First-principles data

| compound | symmetry | functional | remark | bulk modulus [GPa] |
|---|---|---|---|---|
| PdCu4 | I4/m, no. 87 | EAM (force field) | - | 124 |
| La8SiGeP4Se2 | P-1, no. 2 | PET-MAD-S 1.6 (machine-learned potential) | - | 63 |
| In2CS | P-4m2 | r2SCAN | - | 87 |
| PdNi4In | F-43m | PBEsol | - | 193 |
| SrYSb | I4/mmm, no. 139 | PET-MAD-S 1.6 (machine-learned potential) | - | 40 |
| Zr6C5O | C2/m, no. 12 | PBEsol | - | 233 |
| TiRh2Al | I4/mmm, no. 139 | PBEsol | - | 216 |
| Zr2MnRh | P4/mmm, no. 123 | r2SCAN | - | 171 |
| VSe2N3Cl2 | P-1, no. 2 | PET-OMat-S+D3(BJ) (machine-learned potential) | - | 18 |
| Zr2VCo3 | R-3m, no. 166 | HSE06 | - | 188 |
| Mg6AgAl | I4/mmm, no. 139 | MACE-MPA-0 (machine-learned potential) | - | 42 |
| CsRbNb2N4 | F-43m, no. 216 | PBEsol | - | 101 |
| BaAgSi | Immm, no. 71 | PET-OMat-S (machine-learned potential) | - | 41 |
| NiCu3Al3 | R3m, no. 160 | EAM (force field) | doubtful: it relaxed to a cell whose proportions differ from the given one's by over 8% | 84 |
| Gd7RuI12 | R-3, no. 148 | PBEsol | - | 12 |
| La4Zn4AlIn3 | Pm, no. 6 | MACE-MPA-0 (machine-learned potential) | - | 54 |
| FrRbMnF6 | F-43m, no. 216 | PBEsol | - | 17 |
| Pd3Au4 | Immm, no. 71 | PBEsol | - | 188 |
| AgLaO2 | R-3m, no. 166 | HSE06 | - | 98 |
| MgBeSi2P4 | I-4 | r2SCAN | - | 89 |
| Sc6PtCu5 | Cmmm, no. 65 | PET-OMat-S (machine-learned potential) | - | 92 |
| PdNi5Te4Se4 | Imm2, no. 44 | MACE-MPA-0 (machine-learned potential) | - | 82 |
| Ta5AlSi2 | I4/mcm | HSE06 | - | 220 |
| Y2Rh2Zn | Immm, no. 71 | PET-MAD-S 1.6 (machine-learned potential) | - | 108 |